r²SCAN run on amorphous In-Zn oxide (In:Zn = 1:3), Zn atom (bonded to 3 O; to 4 O without the defect; 1.77 Å from the defect) at an O vacancy holding one H (charge -1; as H on metal; the missing O was bonded to 1 In and 3 Zn; nearest metals In at 1.4 Å, Zn at 1.8 Å, Zn at 2.1 Å, Zn at 2.7 Å and Zn at 3.3 Å) (remark: such values missed their lab check; a learned potential made the glass; it may ionize in a larger cell; metals trap two of the electrons, and in HSE06 such forms are almost never as stable as charge +1; the sign means little, as η is near 1) finished: ⁶⁷Zn quadrupole coupling C_Q (eQV_zz/h) = -15.2 MHz, asymmetry η_Q of the quadrupole coupling tensor = 0.97
HSE06 on r2SCAN geometries run on indium zinc oxide (amorphous, 1 In per 1 Zn), Zn atom (bonded to 5 O; 3.56 Å from the defect) at an O vacancy holding one H (charge +1; as H on metal; the missing O was bonded to 3 In and 1 Zn; nearest metals In at 2.0 Å, In at 2.3 Å, In at 2.5 Å, Zn at 2.6 Å and Zn at 2.6 Å) (remark: such values missed their lab check; a learned potential made the glass; the sign means little, as η is near 1) finished: ⁶⁷Zn quadrupole coupling C_Q (eQV_zz/h) = -11.0 MHz
HSE06 on r2SCAN geometries run on indium zinc oxide (amorphous, 2 In per 1 Zn), Zn atom (bonded to 4 O; 3.45 Å from the defect) at an O vacancy (charge 0; the missing O was bonded to 2 In and 2 Zn; nearest metals In at 1.7 Å, Zn at 2.2 Å, In at 2.4 Å, Zn at 2.6 Å and Zn at 3.3 Å) (remark: such values missed their lab check; a learned potential made the glass) finished: ⁶⁷Zn quadrupole coupling C_Q (eQV_zz/h) = 33.2 MHz
r²SCAN run on amorphous In-Ga-Zn-O (In:Ga:Zn = 2:1:1), Zn atom (neighbours O at 1.83, 1.87, 1.96 and 2.31 Å; nearest metal Zn at 2.80 Å; 2.4 Å from the defect) at interstitial H (charge +1; as a hydroxyl; nearest metals Zn at 2.4 Å, Ga at 2.5 Å, In at 2.7 Å, Zn at 2.8 Å and Ga at 3.1 Å) (remark: such values missed their lab check; a learned potential made the glass; the sign means little, as η is near 1) finished: ⁶⁷Zn quadrupole coupling C_Q (eQV_zz/h) = 43.2 MHz, asymmetry η_Q of the quadrupole coupling tensor = 0.88
LAK on r2SCAN geometries run on reduced-density amorphous InGaZnO₄ (ρ = 5.24 g cm⁻³), Zn atom (bonded to 4 O; 2.99 Å from the defect) at an O vacancy (charge 0; the missing O was bonded to 1 In, 1 Ga and 1 Zn; nearest metals Ga at 1.5 Å, Zn at 1.7 Å, In at 2.3 Å, Zn at 3.0 Å and Zn at 3.2 Å) (remark: such values missed their lab check; a learned potential made the glass; the structure isn't a minimum in HSE06) finished: ⁶⁷Zn quadrupole coupling C_Q (eQV_zz/h) = -16.8 MHz
LAK on r2SCAN geometries run on amorphous In-Ga-Zn-O (In:Ga:Zn = 5:1:6), Zn atom (bonded to 4 O; 3.53 Å from the defect) at an O vacancy holding two H (charge +2; as one H on metal and a hydroxyl; the missing O was bonded to 2 In and 1 Ga; nearest metals Ga at 1.7 Å, In at 2.1 Å, Zn at 3.2 Å, In at 3.3 Å and Zn at 3.4 Å) (remark: such values missed their lab check; a learned potential made the glass) finished: ⁶⁷Zn quadrupole coupling C_Q (eQV_zz/h) = 19.4 MHz
LAK on r2SCAN geometries run on amorphous In-Ga-Zn-O (In:Ga:Zn = 2:2:1), Zn atom (neighbours O at 1.89 and 1.97 Å; H at 1.59 Å; nearest metal Ga at 3.01 Å; 1.59 Å from the defect) at interstitial H (charge -1; as H on metal; nearest metals Zn at 1.6 Å, In at 2.3 Å, In at 2.6 Å, Ga at 3.4 Å and In at 3.6 Å) (remark: such values missed their lab check; a learned potential made the glass; usually not the lowest form at this charge) finished: ⁶⁷Zn quadrupole coupling C_Q (eQV_zz/h) = 54.8 MHz, asymmetry η_Q of the quadrupole coupling tensor = 0.24
HSE06 on r2SCAN geometries run on amorphous Ga-Zn oxide (Ga:Zn = 1:5), Zn atom (bonded to 4 O at 1.94 to 2.03 Å), defect-free, quenched sample 1 (remark: such values missed their lab check; a learned potential made the glass) finished: ⁶⁷Zn quadrupole coupling C_Q (eQV_zz/h) = -22.2 MHz
LAK on r2SCAN geometries run on amorphous In-Ga-Zn-O (In:Ga:Zn = 1:3:2), Zn atom (bonded to 4 O at 1.98 to 2.12 Å), undefected host, quenched structure no. 2 (remark: such values missed their lab check; a learned potential made the glass) finished: ⁶⁷Zn quadrupole coupling C_Q (eQV_zz/h) = -20.8 MHz
r2SCAN with semicore states run on amorphous In-Ga-Zn-O (In:Ga:Zn = 10:1:1), Zn atom (bonded to 5 O at 1.94 to 2.32 Å), undefected host, quenched structure no. 1 (remark: such values missed their lab check; a learned potential made the glass) finished: ⁶⁷Zn quadrupole coupling C_Q (eQV_zz/h) = -17.5 MHz
r²SCAN run on amorphous In-Ga-Zn-O (In:Ga:Zn = 1:3:6), Zn atom (bonded to 4 O; to 3 O without the defect; 3.42 Å from the defect) at an O vacancy (charge +2; the missing O was bonded to 1 Ga and 3 Zn; nearest metals Ga at 2.1 Å, Zn at 2.4 Å, Zn at 2.4 Å, Zn at 2.6 Å and Zn at 2.9 Å) (remark: such values missed their lab check; a learned potential made the glass; includes a lasting rearrangement of the glass) finished: ⁶⁷Zn quadrupole coupling C_Q (eQV_zz/h) = 33.5 MHz, asymmetry η_Q of the quadrupole coupling tensor = 0.82
r2SCAN with semicore states run on amorphous In-Ga-Zn-O (In:Ga:Zn = 5:1:3), Zn atom (bonded to 4 O at 1.91 to 2.10 Å), undefected host, quenched structure no. 2 (remark: such values missed their lab check; a learned potential made the glass; the sign means little, as η is near 1) finished: ⁶⁷Zn quadrupole coupling C_Q (eQV_zz/h) = -20.5 MHz